First-principles data

1. silicon, (Cu_i–In_Si) defect complex, most stable geometry for each charge state: HSE minimum principal component of the elastic dipole tensor for q = 0 (positive = expansive) 10.1 eV, median of the three elastic dipole tensor eigenvalues for the defect with charge 0 (positive when the crystal tends to expand) 10.7 eV, P1 in the 0 charge state (elastic dipole principal values ordered P1 ≥ P2 ≥ P3, positive for dilatation of the crystal) 11.0 eV
2. indium phosphide, (V_In–O_P) defect complex, most stable geometry for each charge state: r²SCAN lowest principal elastic dipole moment at charge -1 and EF = Ev (positive sign: defect expands the lattice) -17.8 eV, middle principal elastic dipole moment at charge -1, Fermi level at VBM (sign convention: positive expands the crystal) -13.9 eV, largest principal value of the elastic dipole tensor in charge state -1 with the Fermi level at the VBM (positive for lattice expansion) -6.5 eV
3. HfO2 (space group Pca21), W on Hf's site, in its lowest form at each charge: r²SCAN (remark: not checked against measurements) lowest principal elastic dipole moment at charge +2 and EF = Ev (positive sign: defect expands the lattice) -10.3 eV, middle principal elastic dipole moment at charge +2, Fermi level at VBM (sign convention: positive expands the crystal) -7.2 eV, largest principal value of the elastic dipole tensor in charge state +2 with the Fermi level at the VBM (positive for lattice expansion) 0.4 eV
4. ruthenium, Zn_Ru defect: RPBE (remark: the same calculation in PBEsol missed its lab check) lowest eigenvalue of the elastic dipole tensor (positive for lattice expansion) 0.5 eV, middle principal value of the elastic dipole tensor Pij (positive = expands the crystal) 0.5 eV, maximum eigenvalue of the elastic dipole tensor Pij (positive = expansive) 3.1 eV
5. zinc-blende SiGe (space group F-43m), Ga on Si's site next to interstitial H, an ordered alloy, in its lowest form at each charge: r²SCAN (remark: not checked against measurements) minimum principal component of the elastic dipole tensor for q = 0 (positive = expansive) 5.6 eV, median of the three elastic dipole tensor eigenvalues for the defect with charge 0 (positive when the crystal tends to expand) 5.6 eV, P1 in the 0 charge state (elastic dipole principal values ordered P1 ≥ P2 ≥ P3, positive for dilatation of the crystal) 8.6 eV
6. 4H-silicon carbide, W_Si defect, most stable geometry for each charge state: DD-r2SCAN (remark: not checked against measurements) lowest principal elastic dipole moment at charge +1 and EF = Ev (positive sign: defect expands the lattice) 3.0 eV, middle principal elastic dipole moment at charge +1, Fermi level at VBM (sign convention: positive expands the crystal) 11.2 eV, largest principal value of the elastic dipole tensor in charge state +1 with the Fermi level at the VBM (positive for lattice expansion) 14.3 eV
7. sinoite (disilicon dinitride oxide), F_i defect, in the lowest-energy configuration along its migration path: r²SCAN (remark: not checked against measurements) lowest principal elastic dipole moment at charge -1 and EF = Ev (positive sign: defect expands the lattice) 3.1 eV, middle principal elastic dipole moment at charge -1, Fermi level at VBM (sign convention: positive expands the crystal) 4.9 eV, largest principal value of the elastic dipole tensor in charge state -1 with the Fermi level at the VBM (positive for lattice expansion) 12.4 eV
8. bixbyite indium(III) oxide (space group Ia-3, cubic), Re_In defect, most stable geometry for each charge state: r²SCAN (remark: the supercell may bias an open shell's anisotropy; not checked against measurements) lowest principal elastic dipole moment at charge +3 and EF = Ev (positive sign: defect expands the lattice) 0.7 eV, middle principal elastic dipole moment at charge +3, Fermi level at VBM (sign convention: positive expands the crystal) 2.1 eV, largest principal value of the elastic dipole tensor in charge state +3 with the Fermi level at the VBM (positive for lattice expansion) 3.1 eV
9. C54 titanium disilicide, Ir_Ti defect: r²SCAN (remark: not checked against measurements) lowest eigenvalue of the elastic dipole tensor (positive for lattice expansion) -6.5 eV, middle principal value of the elastic dipole tensor Pij (positive = expands the crystal) -5.5 eV, maximum eigenvalue of the elastic dipole tensor Pij (positive = expansive) -2.2 eV
10. β-Ga2O3 (space group C2/m), Mn on Ga's site, in its lowest form at each charge: r²SCAN (remark: the supercell may bias an open shell's anisotropy; not checked against measurements) minimum principal component of the elastic dipole tensor for q = 0 (positive = expansive) -0.4 eV, median of the three elastic dipole tensor eigenvalues for the defect with charge 0 (positive when the crystal tends to expand) 0.8 eV, P1 in the 0 charge state (elastic dipole principal values ordered P1 ≥ P2 ≥ P3, positive for dilatation of the crystal) 4.8 eV
11. gallium nitride, (B_Ga–As_N) defect complex, most stable geometry for each charge state: DD-r2SCAN (remark: not checked against measurements) lowest principal elastic dipole moment at charge +2 and EF = Ev (positive sign: defect expands the lattice) 2.3 eV, middle principal elastic dipole moment at charge +2, Fermi level at VBM (sign convention: positive expands the crystal) 9.2 eV, largest principal value of the elastic dipole tensor in charge state +2 with the Fermi level at the VBM (positive for lattice expansion) 19.7 eV
12. β-silicon nitride, Cr_Si defect, most stable geometry for each charge state: r²SCAN (remark: the supercell may bias an open shell's anisotropy; not checked against measurements) lowest principal elastic dipole moment at charge -1 and EF = Ev (positive sign: defect expands the lattice) 7.0 eV, middle principal elastic dipole moment at charge -1, Fermi level at VBM (sign convention: positive expands the crystal) 10.7 eV, largest principal value of the elastic dipole tensor in charge state -1 with the Fermi level at the VBM (positive for lattice expansion) 18.9 eV
13. diamond (carbon), Se_C defect, most stable geometry for each charge state: HSE minimum principal component of the elastic dipole tensor for q = 0 (positive = expansive) 14.3 eV, median of the three elastic dipole tensor eigenvalues for the defect with charge 0 (positive when the crystal tends to expand) 49.4 eV, P1 in the 0 charge state (elastic dipole principal values ordered P1 ≥ P2 ≥ P3, positive for dilatation of the crystal) 49.4 eV
14. HZO (space group Pc, monoclinic), Ga_i defect, chemically ordered alloy, most stable configuration on the diffusion path: HSE (remark: a rival form or path lies close; not checked against measurements) lowest principal elastic dipole moment at charge +3 and EF = Ev (positive sign: defect expands the lattice) 14.9 eV, middle principal elastic dipole moment at charge +3, Fermi level at VBM (sign convention: positive expands the crystal) 20.3 eV, largest principal value of the elastic dipole tensor in charge state +3 with the Fermi level at the VBM (positive for lattice expansion) 41.5 eV
15. monoclinic zirconium dioxide, (V_O–N_O) defect complex, most stable geometry for each charge state: r²SCAN (remark: not checked against measurements) lowest principal elastic dipole moment at charge -1 and EF = Ev (positive sign: defect expands the lattice) -0.8 eV, middle principal elastic dipole moment at charge -1, Fermi level at VBM (sign convention: positive expands the crystal) 0.2 eV, largest principal value of the elastic dipole tensor in charge state -1 with the Fermi level at the VBM (positive for lattice expansion) 5.7 eV
16. magnesium oxide, Ge_i defect, in the lowest-energy configuration along its migration path: r²SCAN (remark: not checked against measurements) minimum principal component of the elastic dipole tensor for q = 0 (positive = expansive) 33.4 eV, median of the three elastic dipole tensor eigenvalues for the defect with charge 0 (positive when the crystal tends to expand) 33.4 eV, P1 in the 0 charge state (elastic dipole principal values ordered P1 ≥ P2 ≥ P3, positive for dilatation of the crystal) 48.7 eV